Simulation summary

ordered Hf0.25Zr0.75O2 (Pmm2), (100) in-plane biaxial strain of +1.6%
functional: HSE06@PBE
computed VBM–CBM gap: 6.1 eV

ordered Si0.5Ge0.5 (Pmma), (010) in-plane biaxial strain of -3%
functional: DFT (PBEsol)
E_strain: 22.14 meV per atom
average in-plane stress (tensile positive): -5.352 GPa

GaAlAsBi (Pmm2)
functional: DFT (PBE)
first-shell As bond distance (max.): 2.564 Å

Sr2ZrHfO6 (P4/mmm)
functional: DFT-LDA
electron effective mass m*: 0.48 m₀

Sc2InAlN4 (P2/m), (001) in-plane biaxial strain of -1.5%
functional: MACE-MPA-0+D3(BJ) (machine-learned potential)
V/N: 11 Å³ per atom

PtNiSn2 (P-3m1)
functional: PET-OMat-S (machine-learned potential)
formation energy from the elements: -0.4 eV atom⁻¹

defect chalcopyrite cadmium selenogallate, (001) in-plane biaxial strain of -1.5%
functional: PBEsol+D3
hole eff. mass (directional harmonic avg.): 0.282 m₀

Sc2InN3 (P-3m1), +1% biaxial strain in the (10-10) plane
functional: DFT (r2SCAN)
static k value: 46

SnPtTe4 (P2/m), [010] axis strained uniaxially by -2.4%
functional: DFT (PBEsol)
first-shell Te bond distance (max.): 2.975 Å
mean lateral strain ε_lat: 0.932 %

ordered PbSe0.5Te0.5 (R-3m)
functional: DFT (PBE)
V/N: 32 Å³ per atom

ordered Zr0.6Ti0.4O2 (C2/m)
functional: DFT-LDA
remark: doubtful: it includes the strain energy of another functional's geometry
formation energy from the elements: -3.7 eV atom⁻¹

BiSbSeTe2, nanosheet, in-plane uniaxial ε = +4.5%, ⊥ shortest lattice translation
functional: PBE0@PBE
computed VBM–CBM gap: 1.3 eV

rock-salt barium monotelluride (Fm-3m), [111] axis strained uniaxially by -4.5%
functional: GW (G0W0@PBE)
computed minimum direct band gap: 2.789 eV

AgZnVO4 (P4122)
functional: DFT (r2SCAN)
highest spin moment of any atom: 0.000 μ_B

ordered MoSe1.5Te0.5 (P-3m1)
functional: PBE+D3(BJ)
formation energy from the elements: -0.6 eV atom⁻¹

TiPt2SeTe5 (P3m1)
functional: DFT (PBE)
N(E) within ~0.2 eV of E_F: 0.399 states/eV per atom
spin polarization ratio near the Fermi energy: 59.53 %
highest spin moment of any atom: 0.596 μ_B